r²SCAN+D3(BJ) predicts that Zr$_2$TiSnN$_4$Cl$_4$ (space group Fmm2) has a computed lowest direct bandgap of 1.744 eV.

LAK gives a sheet of PtZnO$_2$ (space group P4/nmm) (2 ML) a hole effective mass m$_h$* harmonically averaged over directions of 1.399 m_e.

MS2 predicts that a sheet of 2H-tantalum disulphide (layer count 1) has a DOS near E$_F$ (about ±0.2 eV) of 0.743 states/eV per atom.

DFT (PBEsol) gives a neutral Sb-site vacancy (V$_{Sb}$) (next to 2 Al and 2 B) in InBAl$_2$Sb$_4$ (space group Pmm2) (cell size N$_{atoms}$ = 32) a DOS near E$_F$ (about ±0.4 eV) of 0.167 states/eV per atom.

PBE0@PBE gives a (11$\bar{2}$0) slab of ordered Zn$_{0.5}$Hg$_{0.5}$S$_{0.5}$Se$_{0.5}$ (space group R3m) (6.1 Å thick layer) a VBM depth below vacuum of 6.67 eV.

PET-OMat-S (machine-learned potential) predicts that Cd2Hg2SeTe3 (space group P3m1) (remark: without LO-TO splitting) has an ω$_{max}$(Γ) of 155 cm^-1.

DFT (PBEsol) predicts that a Ga atom occupying a Zn lattice site (Ga$_{Zn}$) in Pt$_6$ZnSn (space group P4/mmm) (1 out of 4) (remark: doubtful: it includes the strain energy of another functional's geometry) has a substitutional energy of -0.35 eV.

r²SCAN+D3(BJ) gives Ga4AsSb3 (space group R3m) a DOS near E$_F$ (about ±0.4 eV) of 0.033 states/eV per atom.

DFT (PBEsol) gives a (11$\bar{2}$0) slab of AuGaAl (space group R$\bar{3}$m) (4.3 Å thick layer) a surface energy of 1.07 J m⁻².

vdW-DF-cx gives HfSnO$_4$ (space group Pmma) a cell volume per atom of 30.0 A^3/atom.

r²SCAN+rVV10 predicts that a (001) slab of Zr$_2$N (space group P4$_2$/mnm) (4.9 Å thick layer) has a computed VBM–CBM gap of 0.00 eV.

DFT (PBEsol) gives the (11-20) surface of Sn2GeSi (space group P3m1) (6.4 Å film, hydrogen-capped) a VBM depth below vacuum of 4.93 eV.

DFT (LDA) predicts that a sheet of ordered GeS$_{0.5}$Se$_{0.5}$ (space group P2$_1$/m) (2 ML) has an electron affinity (EA) of 3.82 eV.

SevenNet-l3i5 (machine-learned potential) gives ThAsTe (space group P4/nmm) a bulk modulus K of 67 GPa.

WC predicts that La substituting for Sr in tetragonal SrC2 (space group I4/mmm) (1 in 8) (remark: doubtful) has a total spin magnetic moment of the cell of 0.494 μ_B and a maximum local spin moment of 0.068 μ_B.

DFT (PBE) gives a C atom occupying a N lattice site (C$_{N}$) (next to 3 Si) in Hf$_3$Si$_3$N$_8$ (space group R3) (6.25% C-doped) a total spin magnetic moment of the cell of 1 μ_B and a maximum local spin moment of 0.421 μ_B.

WC predicts that a C atom occupying a N lattice site (C$_{N}$) in Al$_2$NP (space group R$\bar{3}$m) (25% C-doped) has a DOS near E$_F$ (about ±0.4 eV) of 0.184 states/eV per atom.

rigid-ion Morse (force field) predicts that ordered Mg$_{0.75}$Zn$_{0.25}$O (space group P$\bar{4}$3m) has a bulk modulus K of 128 GPa.

DFT (PBEsol) predicts that a Co atom occupying an Ir lattice site (Co$_{Ir}$) in IrCuAl$_2$ (space group P6$_3$mc) (1 out of 8) has a lattice parameter along the a axis of 4.137 Å, a unit-cell parameter c of 7.698 Å, an average distance from the impurity site to the 11 nearest atoms of 2.552 Å and a ΔV$_{atom}$/V$_{atom}$ of -1.236 %.

DFT (PBEsol) predicts that a Cu atom occupying an Au lattice site (Cu$_{Au}$) in β-Ti$_3$Au (space group Pm$\bar{3}$n) (1 out of 8) has a DOS near E$_F$ (about ±0.4 eV) of 1.109 states/eV per atom.

PBE+D3(BJ) predicts that a sheet of ordered In$_{0.5}$Ga$_{0.5}$Te (space group P6$_3$mc) (3 ML) has an energy of cleavage of 0.31 J m⁻².

DFT (PBEsol) predicts that the (110) surface of AuSn3 (space group P4/mmm) (8.4 Å film) has a DOS near E$_F$ (about ±0.2 eV) of 0.684 states/eV per atom.

DFT (PBE) predicts that a (11$\bar{2}$0) slab of ordered Ge$_{0.75}$Si$_{0.25}$ (space group P3m1) (slab thickness 6.0 Å, H-passivated) has a z$_{max}$ − z$_{min}$ of the non-H nuclei in the slab of 3.979 Å and a d$_{min}$ (non-H atoms only) of 2.413 Å.

PBE+D3(BJ) predicts that BiSb$_3$Se$_4$Te$_2$ (space group Pm) has a computed lowest direct bandgap of 0.257 eV.